DFT results

V_O+H complex in a-InLaO with In:La = 5:1
functional: HISS
remark: a learned potential made the glass; not checked against measurements
SD over sites of the vacancy-filling reaction energy per H atom, H2 gas as source, charge 0 before and +1 after filling, EF = E_CBM: 0.37 eV
SD over sites of the vacancy-filling reaction energy per H atom, H2 gas as source, charge +2 before and +1 after filling, EF = E_CBM: 0.16 eV